First-principles data

Boltzmann transport with scattering in proportion to the density of states (r²SCAN's bands fitted to HSE06's, with spin-orbit coupling) predicts that TaKTe2 (P6_3/mmc) (temperature: 600, bands: hse06) has a thermoelectric power of the undoped compound at 600 K, with relaxation time inversely proportional to the density of states of 583 uV/K.
scattering in proportion to the density of states in r²SCAN with spin-orbit coupling predicts that Y2GeI2 (R-3m) (temperature: 600) has a thermoelectric power of the undoped compound at 600 K, with relaxation time inversely proportional to the density of states of -47 uV/K.
scattering in proportion to the density of states in r²SCAN with spin-orbit coupling gives marcasite-type FeP2 (Pnnm) (temperature: 600) a thermoelectric power of the undoped compound at 600 K, with relaxation time inversely proportional to the density of states of -532 uV/K.
scattering in proportion to the density of states in r²SCAN with spin-orbit coupling predicts that GaGeTe (gallium germanium telluride) (R-3m) (temperature: 600) has a thermoelectric power of the undoped compound at 600 K, with relaxation time inversely proportional to the density of states of 267 uV/K.